DFT results

| formula | symmetry | system | method | remark | result |
|---|---|---|---|---|---|
| InGa₂Al₂Sb₅ (112̄0) | R3m | film 6.7 angstroms in thickness | DFT-r2SCAN | - | calculated bandgap energy 0.34 eV |
| Sn₂SbGaTe₅ | P3m1 | - | PET-OMat-S (machine-learned potential) | doubtful: it includes the strain energy of another functional's geometry | formation energy from the elements -0.21 eV atom⁻¹ |